{"formula": "Nb₂Ni₃RhAl₆", "sg": "I4mm, #107", "case": "at 20 GPa", "xc": "PBEsol", "remark": "without LO-TO splitting", "highest phonon wavenumber at q = 0 (without LO–TO splitting) [cm^-1]": 425}
{"formula": "MgAu₂S₄", "sg": "I4₁/a, #88", "xc": "r2SCAN", "remark": "without LO-TO splitting", "highest phonon wavenumber at q = 0 (without LO–TO splitting) [cm^-1]": 377}
{"formula": "TaPt₂S₂Se₄", "sg": "P3m1, #156", "xc": "rVV10", "remark": "without LO-TO splitting", "highest phonon wavenumber at q = 0 (without LO–TO splitting) [cm^-1]": 312}
{"formula": "RbNa₂SbO₄", "sg": "I4̄2m, #121", "case": "+3% biaxial strain in the (001) plane, other dimensions held", "xc": "r2SCAN+D3(BJ)", "remark": "without LO-TO splitting", "highest phonon wavenumber at q = 0 (without LO–TO splitting) [cm^-1]": 705}
{"formula": "Mo₅RuPtAl", "sg": "Pmm2, #25", "xc": "PET-OMat-S (machine-learned potential)", "remark": "without LO-TO splitting", "highest phonon wavenumber at q = 0 (without LO–TO splitting) [cm^-1]": 350}
{"formula": "Lu₂In", "sg": "P6₃/mmc, #194", "xc": "HSE06", "remark": "without LO-TO splitting", "highest phonon wavenumber at q = 0 (without LO–TO splitting) [cm^-1]": 141}
{"formula": "Al₅PBi₂Sb₂", "sg": "R3m, #160", "xc": "r2SCAN", "remark": "without LO-TO splitting", "highest phonon wavenumber at q = 0 (without LO–TO splitting) [cm^-1]": 418}
{"formula": "VRu₂", "sg": "Immm, #71", "case": "-0.8% biaxial strain in the (100) plane", "xc": "PBEsol", "remark": "without LO-TO splitting", "highest phonon wavenumber at q = 0 (without LO–TO splitting) [cm^-1]": 242}
{"formula": "Mg₂HgZn₂Te₅", "sg": "R3m, #160", "xc": "HSE06", "remark": "without LO-TO splitting", "highest phonon wavenumber at q = 0 (without LO–TO splitting) [cm^-1]": 283}
{"formula": "SrZrP2O8", "sg": "C2/m", "xc": "PBEsol", "remark": "without LO-TO splitting", "highest phonon wavenumber at q = 0 (without LO–TO splitting) [cm^-1]": 1180}
{"formula": "half-Heusler niobium iron antimonide", "case": "-3% biaxial strain in the (001) plane", "xc": "r2SCAN", "remark": "without LO-TO splitting", "highest phonon wavenumber at q = 0 (without LO–TO splitting) [cm^-1]": 288}
{"formula": "Cd₃SnS₂Se₂", "sg": "Cmmm, #65", "xc": "r2SCAN", "remark": "without LO-TO splitting", "highest phonon wavenumber at q = 0 (without LO–TO splitting) [cm^-1]": 217}
{"formula": "zinc-blende CdSe", "sg": "F-43m", "case": "-3% biaxial strain in the (110) plane", "lab value": "unstrained CdSe (zincblende, F-43m): zone-centre TO phonon = 169 cm⁻¹ (300 K)", "xc": "PET-OMat-S (machine-learned potential)", "remark": "without LO-TO splitting", "highest phonon wavenumber at q = 0 (without LO–TO splitting) [cm^-1]": 166}
{"formula": "CdMg2STe2", "sg": "C222", "xc": "PBEsol", "remark": "without LO-TO splitting", "highest phonon wavenumber at q = 0 (without LO–TO splitting) [cm^-1]": 300}
{"formula": "TaAlCo₄", "sg": "F4̄3m, #216", "xc": "PBEsol", "remark": "without LO-TO splitting", "highest phonon wavenumber at q = 0 (without LO–TO splitting) [cm^-1]": 414}
{"formula": "NbRu₂", "sg": "I4/mmm, #139", "xc": "PBEsol", "remark": "without LO-TO splitting", "highest phonon wavenumber at q = 0 (without LO–TO splitting) [cm^-1]": 234}
{"formula": "IrSnTe₄", "sg": "C2/m, #12", "xc": "LDA", "remark": "without LO-TO splitting", "highest phonon wavenumber at q = 0 (without LO–TO splitting) [cm^-1]": 179}
{"formula": "CsAuZrF6", "sg": "C2", "xc": "PBEsol", "remark": "without LO-TO splitting", "highest phonon wavenumber at q = 0 (without LO–TO splitting) [cm^-1]": 568}
{"formula": "K₂ZrRuO₆", "sg": "Fm3̄m, #225", "xc": "MACE-MPA-0 (machine-learned potential)", "remark": "without LO-TO splitting", "highest phonon wavenumber at q = 0 (without LO–TO splitting) [cm^-1]": 775}
{"formula": "Co₂SbAsS₂", "sg": "P2₁, #4", "case": "+3% uniaxial strain along [001], other dimensions held", "xc": "HSE06", "remark": "without LO-TO splitting", "highest phonon wavenumber at q = 0 (without LO–TO splitting) [cm^-1]": 392}
{"formula": "Cs₂RbRhCl₆", "sg": "Fm3̄m, #225", "xc": "r2SCAN", "remark": "without LO-TO splitting", "highest phonon wavenumber at q = 0 (without LO–TO splitting) [cm^-1]": 323}
{"formula": "TiCo₂Pt", "sg": "P4/mmm, #123", "xc": "PBEsol", "remark": "doubtful: the run may have ended in a false, metastable or unconverged electronic or spin state; without LO-TO splitting", "highest phonon wavenumber at q = 0 (without LO–TO splitting) [cm^-1]": 254}
{"formula": "YFe₂GeSi", "sg": "I4mm, #107", "case": "-0.75% biaxial strain in the (001) plane", "xc": "r2SCAN", "remark": "doubtful: it relaxed to a cell whose proportions differ from the given one's by over 8%; without LO-TO splitting", "highest phonon wavenumber at q = 0 (without LO–TO splitting) [cm^-1]": 377}
{"formula": "tetraphosphorus triselenide (P₄Se₃)", "sg": "R3̄m, #166", "xc": "r2SCAN+rVV10", "remark": "without LO-TO splitting", "highest phonon wavenumber at q = 0 (without LO–TO splitting) [cm^-1]": 439}